| Formula | Space group | System | Theory | Remark | Result |
|---|---|---|---|---|---|
| Co1 Cu2 | P-6m2 | (11-20) surface plane, 7.4 Å thin film | r²SCAN+rVV10 | - | average DOS within approximately ±0.2 eV of the Fermi level 0.477 states/eV per atom; maximum spin magnetic moment on a single atom 2.070 μB |
| Mg2 Sc1 Sn3 | - | slab cut parallel to the (100) plane, ~9 Å thick ({110} of the parent tetragonal lattice), outermost Mg replaced by In | DFT (PBEsol) | - | average DOS within approximately ±0.2 eV of the Fermi level 0.532 states/eV per atom |
| FeCo5Pd2 | P3m1 | - | HSE06 hybrid DFT | doubtful: the cells may be in different spin or electronic states, so their differences needn't come from the stated change | average DOS within approximately ±0.2 eV of the Fermi level 0.299 states/eV per atom; spin polarization near EF -26.68 %; maximum spin magnetic moment on a single atom 3.161 μB |
| Cs1 Se2 V1 | C2/c | - | vdW-DF-cx | - | average DOS within approximately ±0.2 eV of the Fermi level 0.982 states/eV per atom; spin polarization near EF 61.44 %; maximum spin magnetic moment on a single atom 1.808 μB |
| Hg2 U1 | P6/mmm | (10-10) surface plane, 17.6 Å thin film | r2SCAN meta-GGA | - | average DOS within approximately ±0.2 eV of the Fermi level 0.775 states/eV per atom; spin polarization near EF 39.50 %; maximum spin magnetic moment on a single atom 3.278 μB |
| Si6 V1 W2 | I4/mmm | - | r²SCAN-L | - | average DOS within approximately ±0.2 eV of the Fermi level 0.271 states/eV per atom |
| YSc2Ni3 | P4/mmm | (110) surface, 9.0 Å film | DFT (PBEsol) | - | average DOS within approximately ±0.2 eV of the Fermi level 0.687 states/eV per atom |
| C3 Nb2 Ta1 | P4/nmm | (100) surface plane, 7.9 Å thin film | HSE06 hybrid DFT | doubtful | average DOS within approximately ±0.2 eV of the Fermi level 0.243 states/eV per atom |
| Au3 In1 Pd1 | Cmcm | (001) surface plane, 7.9 Å thin film | DFT (PBEsol) | - | average DOS within approximately ±0.2 eV of the Fermi level 0.353 states/eV per atom |
| ZrAl2Si | I4/mmm | (100) surface, 5.7 Å film | MS-PBEl | doubtful | average DOS within approximately ±0.2 eV of the Fermi level 0.509 states/eV per atom |
| Ag4 Ba3 La1 | P4/mmm | (110) surface plane, 13.9 Å thin film | optB88-vdW | - | average DOS within approximately ±0.2 eV of the Fermi level 0.995 states/eV per atom |
| Mn4NiAuN2 | P-6m2 | - | DFT (PBEsol) | - | average DOS within approximately ±0.2 eV of the Fermi level 0.593 states/eV per atom; spin polarization near EF -36.99 %; arithmetic mean of the Voigt and Reuss shear moduli 92.03 GPa; polycrystalline Young's modulus (Hill) 242.3 GPa; C11 351.1 GPa; C12 166.2 GPa |
| Ga1 In2 Se1 Te2 | I4mm | (100) surface plane, 8.4 Å thin film | HSE06 hybrid DFT | - | average DOS within approximately ±0.2 eV of the Fermi level 0.312 states/eV per atom |
| Pd1 Rh2 Ru1 | R-3m | (11-20) surface plane, 6.7 Å thin film | DFT (PBEsol) | doubtful | average DOS within approximately ±0.2 eV of the Fermi level 1.492 states/eV per atom |
| Ca2 Rh1 | I4/mcm | (101) surface plane, 11.5 Å thin film | optB86b-vdW | - | average DOS within approximately ±0.2 eV of the Fermi level 0.633 states/eV per atom |
| Au1 La1 Zn2 | Cmcm | (001) surface plane, 6.8 Å thin film | r²SCAN+D3(BJ)-ATM | - | average DOS within approximately ±0.2 eV of the Fermi level 0.526 states/eV per atom |
| Bi2 La1 Sb2 | Cmcm | (100) surface plane, 9.0 Å thin film | DFT (PBEsol) | - | average DOS within approximately ±0.2 eV of the Fermi level 0.609 states/eV per atom |
| Au1 Cu1 Pt4 | P4/mmm | - | vdW-DF3-opt2 | - | average DOS within approximately ±0.2 eV of the Fermi level 1.249 states/eV per atom |
| Al2 Ni2 Y1 | I4/mmm | (100) surface plane, 8.1 Å thin film | HSE06 hybrid DFT | - | average DOS within approximately ±0.2 eV of the Fermi level 0.522 states/eV per atom |
| Ca4 N1 Sn2 | - | slab cut parallel to the (001) plane, about 7 Å thick, orientation given in the ordered crystal's axes, with cadmium in place of the outermost calcium | DFT (PBEsol) | - | average DOS within approximately ±0.2 eV of the Fermi level 0.368 states/eV per atom |
| Au3 Ga2 Y1 | C2/m | (001) surface plane, 12.7 Å thin film | DFT (PBEsol) | - | average DOS within approximately ±0.2 eV of the Fermi level 0.454 states/eV per atom |
| Al3 Co1 Rh1 Ru1 | P3m1 | (11-20) surface plane, 6.2 Å thin film | HSE06 hybrid DFT | - | average DOS within approximately ±0.2 eV of the Fermi level 0.374 states/eV per atom |
| Ga1 Mn1 Sn1 | - | slab cut parallel to the (001) plane, t ≈ 12 Å, outermost Sn atoms replaced with In | DFT-LDA | - | average DOS within approximately ±0.2 eV of the Fermi level 0.860 states/eV per atom; spin polarization near EF -20.19 %; maximum spin magnetic moment on a single atom 2.141 μB |
| In1 Mg1 Ni1 Rh1 | F-43m | (110) surface plane, 8.8 Å thin film | BLYP | - | average DOS within approximately ±0.2 eV of the Fermi level 0.529 states/eV per atom |
| Cr1 Rh2 | I4/mmm | (001) surface plane, 11.0 Å thin film | vdW-DF-C09 | - | average DOS within approximately ±0.2 eV of the Fermi level 1.192 states/eV per atom |
| MgScGa | P63/mmc | (10-10) surface, 16.4 Å film | HSE12s | - | average DOS within approximately ±0.2 eV of the Fermi level 0.586 states/eV per atom |
| Ag2 Cu3 | P4/mmm | - | MS1 | - | average DOS within approximately ±0.2 eV of the Fermi level 0.304 states/eV per atom |
| Al5 Co4 Cu1 | P4/mmm | (101) surface plane, 11.1 Å thin film | DFT (PBEsol) | - | average DOS within approximately ±0.2 eV of the Fermi level 0.618 states/eV per atom; spin polarization near EF -16.19 %; maximum spin magnetic moment on a single atom 1.325 μB |
| IrPd5 | P-6m2 | - | vdW-DF3-opt2 | - | average DOS within approximately ±0.2 eV of the Fermi level 2.039 states/eV per atom |
| Co1 Ni1 Si4 | Pmmn | (100) surface plane, 3.8 Å thin film | DFT-LDA | - | average DOS within approximately ±0.2 eV of the Fermi level 0.445 states/eV per atom |
| Au2 Ba2 Sn1 | Immm | (100) surface plane, 9.5 Å thin film | r2SCAN meta-GGA | doubtful | average DOS within approximately ±0.2 eV of the Fermi level 0.486 states/eV per atom |
| Ag1 In1 Sn2 | P4/mmm | (110) surface plane, 11.7 Å thin film | MS-B86bl | - | average DOS within approximately ±0.2 eV of the Fermi level 0.461 states/eV per atom |